Ba2AuSe (space group #63), (100) slab, 11.3 Å film by HISS (remark: doubtful: it includes the strain energy of another functional's geometry) -> surface formation energy 0.6 J/m^2